With LAK on r2SCAN geometries, we obtain for an In atom (bonded to 5 O; 3.94 Å from the defect) at an O vacancy holding two H (charge +2; as one H on metal and a hydroxyl; the missing O was bonded to 1 In and 2 Ga; nearest metals Ga at 1.9 Å, In at 2.1 Å, Ga at 2.5 Å, In at 3.1 Å and Ga at 3.5 Å) in amorphous indium gallium zinc oxide with an atomic ratio of In:Ga:Zn = 2:3:1 (remark: such values missed their lab check, which had only other elements; a learned potential made the glass) a ¹¹⁵In nuclear quadrupole coupling constant (C_Q) of 216 MHz.
Calculations on an In atom (bonded to 6 O; 3.21 Å from the defect) at an O vacancy (charge +2; the missing O was bonded to 2 In and 1 Ga; nearest metals Ga at 1.7 Å, In at 2.1 Å, In at 2.3 Å, In at 3.2 Å and Ga at 3.3 Å) in amorphous indium gallium zinc oxide with an atomic ratio of In:Ga:Zn = 3:1:1 with HSE06 on r2SCAN geometries (remark: such values missed their lab check, which had only other elements; a learned potential made the glass) yield a ¹¹⁵In nuclear quadrupole coupling constant (C_Q) of -104 MHz.
Calculations on an In atom (bonded to 5 O; 3.75 Å from the defect) at an O vacancy with one H 2.3 Å away (charge -1; as H on metal; the missing O was bonded to 2 In and 1 Zn; the metals nearest to the vacant site are In at 1.6 Å, In at 1.8 Å, Zn at 2.3 Å, Zn at 2.8 Å and Zn at 3.3 Å) in amorphous indium gallium zinc oxide with an atomic ratio of In:Ga:Zn = 2:1:2 with HSE06 on r2SCAN geometries (remark: such values missed their lab check, which had only other elements; a learned potential made the glass; metals trap two of the electrons, and in HSE06 such forms are almost never as stable as charge +1) yield a ¹¹⁵In nuclear quadrupole coupling constant (C_Q) of 176 MHz.
With LAK on r2SCAN geometries, we obtain for an In atom (bonded to 5 O at 2.07 to 2.22 Å) in amorphous In-Zn oxide (In:Zn = 1:2) (defect-free, quenched sample 6) (remark: such values missed their lab check, which had only other elements; a learned potential made the glass) a ¹¹⁵In nuclear quadrupole coupling constant (C_Q) of 369 MHz.